DFT results

When the (110) facet of Mo<sub>3</sub>Os<sub>2</sub>C (molybdenum osmium carbide) (P4<sub>1</sub>32, No. 213) is calculated with DFT (r2SCAN), the surface energy per unit area is 2.88 J/m2. We ran vdW-DF-cx on Li<sub>3</sub>ZnF<sub>6</sub> (lithium zinc fluoride) (R3, No. 146) and found that its average volume per atom is 10.1 Å3/atom. When CePd2Zn3 (P6/mmm) is calculated with DFT (r2SCAN), the computed band gap is 0.00 eV. When Sr<sub>3</sub>(SH)<sub>4</sub>S (P-3m1, No. 164) is calculated with r²SCAN+rVV10, the volumetric mass density is 2.61 g/cm3, the formation energy with respect to competing phases is 57 meV/atom and the E<sub>coh</sub> is 3.82 eV/atom. We ran hybrid DFT (HSE06) on cubic magnesium hexafluorozirconate and found that its maximum phonon frequency ω<sub>max</sub> at Γ (HSE06, no NAC) is 656 1/cm, its Raman scattering efficiency of the strongest peak above 50 cm⁻¹ (HSE06) is 17.0 10⁻⁹ per cm and steradian, its sum of HSE06 scattering efficiencies of all Raman peaks above 50 cm⁻¹ excluding longitudinal optical phonons is 26.7 10⁻⁹ per cm and steradian, its area of the most intense Raman band as a percentage of the total spectral area (HSE06) is 64 % and its position of the strongest Raman peak (HSE06) is 259 1/cm. We ran r²SCAN+rVV10, averaged at 300 K on CaCdF4 (I41/amd) and found that its average effective mass of holes is 3.63 mₑ. We ran r²SCANh on chalcopyrite BeGeP<sub>2</sub> and found that its computed minimum direct band gap is 2.00 eV, its computed energy gap including spin-orbit interaction is 1.61 eV, its volumetric mass density is 3.43 g/cm3 and its formation energy with respect to competing phases is -42 meV/atom. We ran Boltzmann equation in r²SCAN+rVV10, with Mg's mass set to 107.9 on AgMgGaTe<sub>3</sub> (silver magnesium gallium telluride) (Cm, No. 8) (temperature: 300, mass of: Mg, mass: 107.9) and found that its off-diagonal share of the phonon thermal conductivity at 300 K from r2SCAN Boltzmann transport with one atomic species assigned a different mass is 3.72 %, its four-phonon scattering fraction for heat-carrying modes at 300 K from the Boltzmann transport equation with r2SCAN and an altered atomic mass for one element is 26.4 %, its mean free path Λ<sub>50</sub> at which the normalized cumulative κ<sub>lat</sub> reaches 0.5 (r²SCAN BTE, one element's mass modified, T = 300 K) is 41.6 nm, its r2SCAN phonon thermal conductivity in the a direction at 300 K from Boltzmann transport theory with one element's mass artificially altered is 1.64 W m⁻¹ K⁻¹, its κ<sub>l</sub>,b (300 K, BTE, r2SCAN, mass substitution on one element) is 2.29 W m⁻¹ K⁻¹ and its κ<sub>L</sub> along c at 300 K (r2SCAN BTE, mass of one atomic species changed) is 1.65 W m⁻¹ K⁻¹.